First-principles data

PBE0-D3(BJ)//ωB97X-D3(BJ) (ωB97X-V for some structures) run on the gas-phase oxygen transfer Ru(PhEt) + N2O → RuO(PhEt) + N2, PhEt: ethylbenzene (remark: the same calculation in ωB97M-V missed its lab check on transition metals' reaction enthalpies) finished: ΔHr(T = 298 K) = -300.4 kJ mol⁻¹
harmonic transition-state theory on rev-vdW-DF2 run on fragmentation of surface-bound Mo(HCl)NCl2 into surface-bound MoNCl2 and HCl on the (001) face of beta-Mo2N terminated by molybdenum and nitrogen (remark: this method missed its lab check on barriers; a bond is so stretched that an adsorbate may be little more than its pieces) finished: log10 kf(200 °C) in s⁻¹ = 11.6, log10 kf(300 °C) in s⁻¹ = 11.8, log10 kf(400 °C) in s⁻¹ = 11.9